First-principles data

CaAl3AmO7 (P2_1, no. 4) | r²SCAN | formation energy per atom: -3.30 eV/atom
Lu2OsB6 (Pbam, no. 55) | r²SCAN | formation energy per atom: -0.77 eV/atom
PuMg2Bi2 (P-3m1, no. 164) | r²SCAN+rVV10 | formation energy per atom: -0.49 eV/atom
SrInBr2Cl (P2_1/m, no. 11) | r²SCAN+rVV10 | formation energy per atom: -1.86 eV/atom
RbIF2 (R-3m, no. 166) | r²SCAN | formation energy per atom: -1.99 eV/atom
VCo2Zn (Fm-3m, no. 225) | r²SCAN | formation energy per atom: -0.15 eV/atom
C4H9NO (P2_1/c, no. 14) | r²SCAN+rVV10 | formation energy per atom: -0.35 eV/atom
CoGa2S4 (I-42m, no. 121) | r²SCAN | formation energy per atom: -0.74 eV/atom
NaFeF6 (P4_2nm, no. 102) | r²SCAN+U | formation energy per atom: -2.17 eV/atom
Li2GeWO6 (R3, no. 146) | r²SCAN | formation energy per atom: -2.17 eV/atom
CaLaSb (I4/mmm) | r²SCAN+rVV10 | formation energy per atom: -1.08 eV/atom
C12H15N3O7S (P2_1, no. 4) | r²SCAN+rVV10 | formation energy per atom: -0.48 eV/atom
Na4CeHo3S8 (R-3m, no. 166) | r²SCAN | formation energy per atom: -2.13 eV/atom
MnAm6Ge2S14 (P3, no. 143) | r²SCAN | formation energy per atom: -1.53 eV/atom
RbBeBr3 (C2/m, no. 12) | r²SCAN+rVV10 | formation energy per atom: -1.54 eV/atom
Tl2O2BrCl (Pmm2) | r²SCAN+rVV10 | formation energy per atom: -0.81 eV/atom
La3Ni (Pnma, no. 62) | r²SCAN | formation energy per atom: -0.15 eV/atom; vs experiment: formation enthalpy -52.1 kJ/mol, or -0.135 eV/atom
Ba3TiBi3 (Cmce, no. 64) | r²SCAN+rVV10 | formation energy per atom: -0.94 eV/atom
Mg14ZrSn (P-6m2, no. 187) | r²SCAN | formation energy per atom: -0.01 eV/atom
Zr2CuAl8 (P4/mmm) | r²SCAN | formation energy per atom: -0.38 eV/atom
Ca2AgAu (Amm2, no. 38) | r²SCAN | formation energy per atom: -0.58 eV/atom
KBa2PaSe5 (Immm) | r²SCAN+rVV10 | formation energy per atom: -1.90 eV/atom
C10H11NOS (P-1, no. 2) | r²SCAN+rVV10 | formation energy per atom: -0.14 eV/atom
Ga3UI7 (Cm) | r²SCAN+U | formation energy per atom: -0.62 eV/atom